Calculated properties

At the DFT (PBEsol) level, a neutral missing silicon atom (VSi) (next to 3 C) in Si4C3Ge [Amm2] (32-atom supercell, referenced to the pure elements) (remark: doubtful: it includes the strain energy of another functional's geometry) shows a ΔE_f of -0.48 eV. According to DFT (PBE), neutral hydrogen at an interstitial site (H_i) in ordered W0.75Mo0.25O3 [Pmm2] (32-atom supercell, referenced to the pure elements) (remark: doubtful: the cells may differ in a second way, such as a distortion that only some of them made, so their differences needn't come from the stated change) has a ΔE_f of 2.35 eV.